Computed values

compound & system & theory & remark & result \\
\hline
gaseous MoMe5 & name: pentamethylmolybdenum & binary-encounter-Bethe (BEB) theory on Hartree-Fock orbitals with an ωB97M-V threshold & not checked against measurements; Hartree-Fock's electronic state may differ from DFT's & electron-impact TICS at 8 eV 0.0881 Å²; electron-impact TICS at 10 eV 0.297 Å²; electron-impact TICS at 12 eV 0.985 Å²; electron-impact TICS at 15 eV 2.96 Å²; electron-impact TICS at 20 eV 7.86 Å²; electron-impact TICS at 30 eV 14.5 Å² \\
a-In–Ga–Zn–O with cation ratio In:Ga:Zn = 3:2:1 & O atom (neighbours Ga at 1.83 Å (which has 2 O), Ga at 1.90 Å (4 O), In at 2.12 Å (5 O); 2.72 Å from the defect) at an O vacancy holding one H (charge 0; as H on metal; the missing O was bonded to 2 In and 1 Ga; nearest metals Ga at 1.9 Å, In at 2.0 Å, In at 2.3 Å, Ga at 3.3 Å and Zn at 3.4 Å) & LAK on r2SCAN geometries & not checked against measurements; a learned potential made the glass; it may ionize in a larger cell; this form is never the stable one in HSE06 & contact hyperfine parameter for O-17 -42.1 MHz; ¹⁷O hyperfine coupling Axx (smallest-magnitude principal value) -33.6 MHz; principal ¹⁷O hyperfine coupling constant of intermediate magnitude -34.1 MHz; ¹⁷O hyperfine tensor eigenvalue of greatest magnitude -58.5 MHz \\
amorphous InGaZnO4 & In atom (bonded to 6 O; to 5 O without the defect; 3.71 Å from the defect) at an O vacancy (charge +2; the missing O was bonded to 2 Ga and 1 Zn; nearest metals Ga at 2.1 Å, Zn at 2.2 Å, Ga at 2.6 Å, Zn at 3.0 Å and In at 3.2 Å) & HSE06 on r2SCAN geometries & such values missed their lab check, which had only other elements; a learned potential made the glass & ¹¹⁵In C_Q 281 MHz \\
homonuclear pair of neutral cobalt atoms in isolation & lowest electronic state found, the interaction energy over the bare nuclei's repulsion & scalar-relativistic r2SCAN & not checked against measurements & V(r)/[Z₁Z₂e²/(4πε₀r)] at a separation of 0.25 Å 0.186; V(r)/[Z₁Z₂e²/(4πε₀r)] at a separation of 0.3 Å 0.144; V(r)/[Z₁Z₂e²/(4πε₀r)] at a separation of 0.35 Å 0.115; V(r)/[Z₁Z₂e²/(4πε₀r)] at a separation of 0.4 Å 0.0923; V(r)/[Z₁Z₂e²/(4πε₀r)] at a separation of 0.45 Å 0.0711; V(r)/[Z₁Z₂e²/(4πε₀r)] at a separation of 0.5 Å 0.0549 \\
bare Cu(111) slab & F atom (bonded to I, and to Cu of the surface; F-I 2.01 Å, F-surface Cu 2.27 Å; one of 2 alike) of intact adsorbed IF5, coverage 1.14 per nm² & r2SCAN ΔSCF on r2SCAN+rVV10 geometries & not checked against measurements; partly dissociated, with a bond stretched by over 18% & chemical shift ΔEb of the F 1s photoelectron line against IF5 vapour (F on I, 1.83 Å from its non-hydrogen neighbour) once the substrate's work function before adsorption is added -5.35 eV; initial-state part of the F 1s shift (relative to F bonded to I in gaseous IF5, 1.83 Å from its heavy neighbour, after adding the adsorbate-free surface's work function) -1.76 eV; final-state (screening) part of the F 1s shift (relative to F bonded to I in gaseous IF5, 1.83 Å from its heavy neighbour, after adding the adsorbate-free surface's work function) -3.59 eV \\
rutile TiO2 with 2 Y for Ti and 1 O vacancy in 8 formula units & lowest arrangement found, stress-free, space group Imm2 & DD-PBE0 on r2SCAN+rVV10 geometries & not checked against measurements & calculated band-gap energy 4.26 eV \\
1L MoS2, adsorbed fluorine at an areal density of 2.9 atoms/nm² & 1.40 nm² cell & r2SCAN+rVV10 & a rebuilt layer, which a real surface needn't reach; its electronic state is in doubt & broken back-bond count per simulation cell 6 \\
wurtzite GaN with 18.8% Be on the cation sublattice compensated by V_N on 6.25% of N sites & stress-free, one quasi-random Ga39Be9N45 cell, lowest unconstrained path found for polarization reversal in 48 formula units & HSE06 on r2SCAN+rVV10 geometries & - & calculated band-gap energy (at the transition state) 2.39 eV \\